Computed values

r2SCAN meta-GGA run on CsKGe2H6 [Pm] finished: transverse speed of sound in a polycrystal = 1.508 km/s, elastic Debye temperature = 185.3 K
PET-OMat-S (machine-learned potential) run on AgHg2InSe2S2 [Pc] finished: transverse speed of sound in a polycrystal = 1.562 km/s, elastic Debye temperature = 172.3 K
r2SCAN meta-GGA run on MnIr4Ge6 [I-42m], in the unit cell of MnCo4Ge6 finished: transverse speed of sound in a polycrystal = 2.677 km/s, elastic Debye temperature = 369.8 K
BEEF-vdW run on Cd2GeO4 [I4/mmm] finished: transverse speed of sound in a polycrystal = 2.911 km/s, elastic Debye temperature = 422.5 K
PET-OMat-S (machine-learned potential) run on PdAu2In6 [C2/m], ordered C2/m structure finished: transverse speed of sound in a polycrystal = 1.588 km/s, elastic Debye temperature = 183.6 K
r2SCAN meta-GGA run on AgCo4Ni3 [P3m1] finished: transverse speed of sound in a polycrystal = 2.811 km/s, elastic Debye temperature = 415.4 K
DFT (PBEsol) run on CeRuSbO [P4/nmm], in the unit cell of CeRuAsO finished: transverse speed of sound in a polycrystal = 2.568 km/s, elastic Debye temperature = 338.3 K
r2SCAN meta-GGA run on TaGe [Immm] finished: transverse speed of sound in a polycrystal = 2.603 km/s, elastic Debye temperature = 334.0 K
r2SCAN meta-GGA run on Mn2IrRu2PtAl2 [P-4m2] finished: transverse speed of sound in a polycrystal = 3.208 km/s, elastic Debye temperature = 445.2 K
SevenNet-l3i5 (machine-learned potential) run on Li2CdSiS2Se2 [Pm] finished: transverse speed of sound in a polycrystal = 2.085 km/s, elastic Debye temperature = 244.8 K
Stillinger-Weber (force field) run on Zn4S2SeTe [Ama2] finished: transverse speed of sound in a polycrystal = 2.729 km/s, elastic Debye temperature = 320.2 K
r2SCAN meta-GGA run on Fe3Co4Si [I4/mmm] finished: transverse speed of sound in a polycrystal = 3.917 km/s, elastic Debye temperature = 578.4 K
DFT (PBEsol) run on TiSiO4 [Cmmm] finished: transverse speed of sound in a polycrystal = 5.935 km/s, elastic Debye temperature = 939.7 K
DFT (PBEsol) run on K2PbCl4 [C2/m] finished: transverse speed of sound in a polycrystal = 1.587 km/s, elastic Debye temperature = 168.1 K
DFT (PBEsol) run on In2Al4As5P [P3m1] finished: transverse speed of sound in a polycrystal = 2.827 km/s, elastic Debye temperature = 324.8 K
r2SCAN meta-GGA run on MnFePtNi [Imm2] (remark: doubtful: it relaxed to a cell whose proportions differ from the given one's by over 8%) finished: transverse speed of sound in a polycrystal = 2.326 km/s, elastic Debye temperature = 329.5 K